DFT results

## indium aluminum sulfide (InAlS₃) (space group R3c), (0001) plane strained biaxially by +1%
DFT-PBEsol results
frequency of the lowest Γ-point optical mode (negative values denote imaginary frequencies): 84.39 cm-1
mean high-frequency relative permittivity: 8.378
isotropically averaged refractive index n(λ → ∞): 2.894

## MgPd₂Ag intermetallic (space group Fm3̄m)
DFT-PBEsol results
formation energy per atom: -0.42 eV atom⁻¹

## Hf₃Au₅ intermetallic (space group P4/mmm)
DFT-r2SCAN results
mean density of states in a window of roughly ±0.2 eV centred on EF: 0.486 states/eV per atom

## molybdenum tungsten oxide (MoWO₆) (space group P4mm), (001) plane strained biaxially by -2%
DFT-PBEsol results
remark: doubtful: the gap is so narrow that the bands may be crossed or inverted
calculated bandgap energy: 0.12 eV

## titanium tin oxide (TiSn₃O₈) (space group Immm), (001) plane strained biaxially by -1%
DFT-HSE06 results
calculated bandgap energy: 3.95 eV

## As2 B1 Ga1 (space group Pmc2₁)
DFT-PBEsol results
formation energy per atom: -0.06 eV atom⁻¹

## UHg₂ intermetallic (space group P6/mmm)
DFT-PBEsol results
lattice constant a: 5.066 Å
c-axis length: 2.962 Å
density ρ: 16.12 g/cc
mean NN distance: 2.937 Å
measured: a = 4.99, c = 3.23 Å (C32), density 15.29 g/cm³ (hexagonal)

## beta-HgS
PET-OMAD-S (machine-learned potential) results
total energy with respect to the R3m structure: 0.93 meV/atom